First-principles data

superlattice of alternating (111) layers of perovskite SrTiO3 and SrHfO3, alternating layers 1 and 1 cation planes thick, mechanically free | HSE06 on r²SCAN+rVV10 geometries (remark: not checked against measurements) | ΔE vs. 0.5 SrTiO3 (perovskite) + 0.5 SrHfO3 (perovskite): 59.4 meV per formula unit